{"formula": "adsorbed MoO(HCl)(NH) on β-phase Mo2N(001) with a mixed Mo–N termination", "xc": "rev-vdW-DF2", "remark": "some starts fell apart, so it may be short-lived", "N-H bond length within the adsorbate [Å]": 1.02, "Mo-O bond length within the adsorbate [Å]": 1.89}
{"formula": "CH2C(N)NH on the Ni/Si-terminated (111) surface of NiSi", "xc": "rev-vdW-DF2", "N-H bond length within the adsorbate [Å]": 1.02}